Simulation summary

Crystal & Case & Theory & Remark & Result \\
\hline
O2 adsorbed on Co/Si-terminated CoSi2(110) & - & rev-vdW-DF2 & - & zero-point energy change on adsorption 0.04 eV; net Bader charge on the adsorbate -1.59 e; work function change on adsorption (one adsorbate per 1.21 nm²) 0.32 eV; highest harmonic wavenumber of the adsorbate 601 cm-1 \\
Ru(C6H6)(chd) adsorbed on Ru(0001) & chd: 1,3-cyclohexadiene & rev-vdW-DF2 & - & zero-point energy change on adsorption -0.08 eV; net Bader charge on the adsorbate -0.04 e; work function change on adsorption (one adsorbate per 1.59 nm²) -1.20 eV; highest harmonic wavenumber of the adsorbate 3079 cm-1 \\
Al(CH3)3/Mo(111) adsorption system & - & rev-vdW-DF2 & some starts fell apart, so it may be short-lived & zero-point energy change on adsorption 0 eV; net Bader charge on the adsorbate -0.21 e; work function change on adsorption (one adsorbate per 1.2 nm²) -0.55 eV; highest harmonic wavenumber of the adsorbate 2977 cm-1 \\
H2O on the Si-terminated (111) surface of C54-phase TiSi2 & - & rev-vdW-DF2 & - & zero-point energy change on adsorption 0.07 eV; net Bader charge on the adsorbate -0.02 e; work function change on adsorption (one adsorbate per 1.36 nm²) -0.34 eV; highest harmonic wavenumber of the adsorbate 3652 cm-1 \\
MoI3 adsorbate on the Si termination of hexagonal MoSi2(10-11) & - & rev-vdW-DF2 & the surface itself rearranges; some starts fell apart, so it may be short-lived & zero-point energy change on adsorption 0.03 eV; net Bader charge on the adsorbate -0.72 e; work function change on adsorption (one adsorbate per 1.07 nm²) -0.16 eV; highest harmonic wavenumber of the adsorbate 245 cm-1 \\
Al(C2H5)2(acetylacetonato) adsorbate on Al/Ir-terminated IrAl(110) & acac: acetylacetonate & rev-vdW-DF2 & a bond is so stretched that an adsorbate may be little more than its pieces & zero-point energy change on adsorption 0.03 eV; net Bader charge on the adsorbate -0.84 e; work function change on adsorption (one adsorbate per 1.79 nm²) -0.64 eV; highest harmonic wavenumber of the adsorbate 3028 cm-1 \\